[r2SCAN meta-GGA] monoclinic Zr₂GeSiSe₂ (P2₁/m): magnetic moment = 0.00 μB/atom
[r2SCAN meta-GGA] tetragonal RhAcGe₃ (I4mm): magnetic moment = 0.00 μB/atom
[r2SCAN meta-GGA] tetragonal FeNi₂Sb (P4/nmm) (remark: the magnetic order is undecided): magnetic moment = 0.88 μB/atom
[r2SCAN meta-GGA] monoclinic mercury titanate (HgTiO₃) (C2/c): magnetic moment = 0.00 μB/atom
[r2SCAN meta-GGA] trigonal Al₂BeC₂ (P3m1): magnetic moment = 0.00 μB/atom
[r2SCAN meta-GGA] Zr5AgGa3 (P63/mcm): magnetic moment = 0.00 μB/atom
[r2SCAN meta-GGA] orthorhombic SnAcGe (Cmcm): magnetic moment = 0.00 μB/atom
[HSE06 hybrid DFT] Th3P4-type Ti3N4 (I-43d): magnetic moment = 0.00 μB/atom